[transition-state theory on r2SCAN+rVV10] amorphous GeSe2, one Xe atom, at one cell's bottleneck, in a ring of 10 Ge and 10 Se atoms, centred 2.48 Å from the nearest atom of the undisturbed glass, closest contact Xe to Se 3.20 Å (remark: not checked against measurements; a learned potential made the glass; the top is approximate, as no saddle converged; uncertain by an order of magnitude or more; a real film may be far more permeable): base-10 logarithm of the gas permeability of that cell in mol/(m·s·Pa) at 25 °C in the dilute limit = -29.7, base-10 logarithm of the gas permeability of that cell in mol/(m·s·Pa) at 200 °C in the dilute limit = -24.0, base-10 logarithm of the gas permeability of that cell in mol/(m·s·Pa) at 400 °C in the dilute limit = -21.1
[transition-state theory on r2SCAN+rVV10] amorphous TiSi2O6, one Cl2 molecule (remark: not checked against measurements; a learned potential made the glass; for the intact gas, which may also react with the glass; uncertain by an order of magnitude or more; a real film may be far more permeable; in some cells counted from a lower form of the glass, or a lower path may be missing): median log10 gas permeability over 5 cells (mol·m⁻¹·s⁻¹·Pa⁻¹, dilute limit, 200 °C) = -35.8, median log10 gas permeability over 5 cells (mol·m⁻¹·s⁻¹·Pa⁻¹, dilute limit, 400 °C) = -30.0, median log10 gas permeability over 5 cells (mol·m⁻¹·s⁻¹·Pa⁻¹, dilute limit, 900 °C) = -24.0
[transition-state theory on r2SCAN+rVV10] amorphous SiOₓ with x = 1.75 (modelled as Si40O70), one H2O molecule, at one cell's bottleneck, in a ring of 10 Si and 9 O atoms, centred 2.03 Å from the nearest atom of the undisturbed glass, closest contact H to O 1.68 Å (remark: not checked against measurements; the glass is a bond-switching model; uncertain by an order of magnitude or more; a real film may be far more permeable): base-10 logarithm of the gas permeability of that cell in mol/(m·s·Pa) at 200 °C in the dilute limit = -19.2, base-10 logarithm of the gas permeability of that cell in mol/(m·s·Pa) at 400 °C in the dilute limit = -18.0, base-10 logarithm of the gas permeability of that cell in mol/(m·s·Pa) at 900 °C in the dilute limit = -16.7
[transition-state theory on r2SCAN+rVV10] amorphous MgSiO3, one N2 molecule, at one cell's bottleneck, in a ring of 3 Mg, 3 Si and 6 O atoms, centred 1.32 Å from the nearest atom of the undisturbed glass, closest contact N to Mg 2.33 Å (remark: not checked against measurements; a learned potential made the glass; bonds of the glass change; a lower path may be missing; the top is approximate, as no saddle converged; uncertain by an order of magnitude or more; a real film may be far more permeable): base-10 logarithm of the gas permeability of that cell in mol/(m·s·Pa) at 25 °C in the dilute limit = -72.0, base-10 logarithm of the gas permeability of that cell in mol/(m·s·Pa) at 200 °C in the dilute limit = -51.0, base-10 logarithm of the gas permeability of that cell in mol/(m·s·Pa) at 400 °C in the dilute limit = -40.4, base-10 logarithm of the gas permeability of that cell in mol/(m·s·Pa) at 900 °C in the dilute limit = -29.5
[transition-state theory on r2SCAN+rVV10] Al₃O₃N glass, one N2 molecule, at one cell's bottleneck, in a ring of 5 Al, 1 N and 4 O atoms, centred 0.92 Å from the nearest atom of the undisturbed glass, closest contact N to O 2.19 Å (remark: not checked against measurements; a learned potential made the glass; bonds of the glass change; for the intact gas, which may also react with the glass; the gas is partly an ion, which semilocal DFT favours; one of the path's saddles is unconfirmed, so the barrier may be too low; uncertain by an order of magnitude or more; a real film may be far more permeable): base-10 logarithm of the gas permeability of that cell in mol/(m·s·Pa) at 25 °C in the dilute limit = -87.0, base-10 logarithm of the gas permeability of that cell in mol/(m·s·Pa) at 200 °C in the dilute limit = -60.7, base-10 logarithm of the gas permeability of that cell in mol/(m·s·Pa) at 400 °C in the dilute limit = -47.3
[transition-state theory on r2SCAN+rVV10] Si₃₀B₈O₇₂ model of borosilicate glass with four B for every 15 Si, one CO2 molecule, at one cell's bottleneck, in a ring of 7 Si, 3 B and 10 O atoms, centred 2.44 Å from the nearest atom of the undisturbed glass, closest contact C to O 2.69 Å (remark: not checked against measurements; the glass is a bond-switching model; uncertain by an order of magnitude or more; a real film may be far more permeable): base-10 logarithm of the gas permeability of that cell in mol/(m·s·Pa) at 200 °C in the dilute limit = -17.0, base-10 logarithm of the gas permeability of that cell in mol/(m·s·Pa) at 400 °C in the dilute limit = -16.4, base-10 logarithm of the gas permeability of that cell in mol/(m·s·Pa) at 900 °C in the dilute limit = -15.6
[transition-state theory on r2SCAN+rVV10] Ta₂O₅ glass, one triplet O2 molecule, at one cell's bottleneck, in a ring of 6 Ta and 6 O atoms, centred 1.8 Å from the nearest atom of the undisturbed glass, closest contact O to O 2.25 Å (remark: not checked against measurements; a learned potential made the glass; bonds of the glass change; the search can miss sites where the gas takes an electron or reacts; the barrier is only a lower bound for its path; one of the path's saddles is unconfirmed, so the barrier may be too low; a lower path may be missing; uncertain by an order of magnitude or more; a real film may be far more permeable): base-10 logarithm of the gas permeability of that cell in mol/(m·s·Pa) at 25 °C in the dilute limit = -70.3, base-10 logarithm of the gas permeability of that cell in mol/(m·s·Pa) at 200 °C in the dilute limit = -50.1, base-10 logarithm of the gas permeability of that cell in mol/(m·s·Pa) at 400 °C in the dilute limit = -39.9
[transition-state theory on r2SCAN on r2SCAN+rVV10 geometries] Sc₂O₃ glass, one N2 molecule (remark: not checked against measurements; a learned potential made the glass; for the intact gas, which may also react with the glass; uncertain by an order of magnitude or more; a real film may be far more permeable; in some cells a lower path may be missing, or the gas is partly an ion, which semilocal DFT favours, or one of the path's saddles is unconfirmed, so the barrier may be too low): median log10 gas permeability over 5 cells (mol·m⁻¹·s⁻¹·Pa⁻¹, dilute limit, 25 °C) = -92.3, median log10 gas permeability over 5 cells (mol·m⁻¹·s⁻¹·Pa⁻¹, dilute limit, 200 °C) = -63.9, median log10 gas permeability over 5 cells (mol·m⁻¹·s⁻¹·Pa⁻¹, dilute limit, 400 °C) = -49.5
[transition-state theory on r2SCAN+rVV10] GeS₂ glass, one CO2 molecule, at the bottleneck in one periodic cell, closest contact 2.87 Å between O of the gas and S of the glass, opening centred 1.87 Å from the nearest atom of the undisturbed structure (remark: not checked against measurements; a learned potential made the glass; may hold only below about 10^5 Pa; uncertain by an order of magnitude or more; a real film may be far more permeable): base-10 logarithm of the gas permeability of that cell in mol/(m·s·Pa) at 25 °C in the dilute limit = -23.4
[transition-state theory on r2SCAN+rVV10] amorphous SiC:H with a hydrogen content of 42 at.% (simulation cell Si₄₀C₄₄H₆₀), one Xe atom, at one cell's bottleneck, in a ring of 9 Si and 9 C atoms, centred 1.31 Å from the nearest atom of the undisturbed glass, closest contact Xe to H 2.27 Å (remark: not checked against measurements; the glass is a bond-switching model; uncertain by an order of magnitude or more; a real film may be far more permeable): base-10 logarithm of the gas permeability of that cell in mol/(m·s·Pa) at 25 °C in the dilute limit = -77.0, base-10 logarithm of the gas permeability of that cell in mol/(m·s·Pa) at 200 °C in the dilute limit = -53.9, base-10 logarithm of the gas permeability of that cell in mol/(m·s·Pa) at 400 °C in the dilute limit = -42.2
[transition-state theory on r2SCAN+rVV10] amorphous SnO2, one Ne atom, at one cell's bottleneck, in a ring of 4 Sn and 4 O atoms, centred 1.66 Å from the nearest atom of the undisturbed glass, closest contact Ne to O 2.08 Å (remark: not checked against measurements; a learned potential made the glass; bonds of the glass change; uncertain by an order of magnitude or more; a real film may be far more permeable): base-10 logarithm of the gas permeability of that cell in mol/(m·s·Pa) at 25 °C in the dilute limit = -60.5, base-10 logarithm of the gas permeability of that cell in mol/(m·s·Pa) at 200 °C in the dilute limit = -43.4, base-10 logarithm of the gas permeability of that cell in mol/(m·s·Pa) at 400 °C in the dilute limit = -34.7
[transition-state theory on r2SCAN+rVV10] Zr₂Al₂O₇ glass, one Ne atom, at one cell's bottleneck, in a ring of 4 Al, 1 Zr and 5 O atoms, centred 1.46 Å from the nearest atom of the undisturbed glass, closest contact Ne to O 2.18 Å (remark: not checked against measurements; a learned potential made the glass; bonds of the glass change; uncertain by an order of magnitude or more; a real film may be far more permeable): base-10 logarithm of the gas permeability of that cell in mol/(m·s·Pa) at 25 °C in the dilute limit = -61.2, base-10 logarithm of the gas permeability of that cell in mol/(m·s·Pa) at 200 °C in the dilute limit = -43.8, base-10 logarithm of the gas permeability of that cell in mol/(m·s·Pa) at 400 °C in the dilute limit = -35.0